First-principles data

| Crystal | Space group | Case | Theory | Remark | Electron work function [eV] |
|---|---|---|---|---|---|
| MoTiN₂(112̄0) surface | P6̄m2, no. 187 | 5.7 Å film | r2SCAN+rVV10 | - | 4.15 |
| vanadium tetrafluoride (VF₄) | - | Mo dopant on a vanadium site (Mo_V) in a sheet, 1 in 4 | r2SCAN | doubtful | 6.68 |
| GaTlTeS | R3m, no. 160 | 2D sheet, 2 layers | r2SCAN+SOC | doubtful | 4.48 |
| TiPtSi | Pnma | (001) surface, 18.3 Å film | PBEsol | - | 4.31 |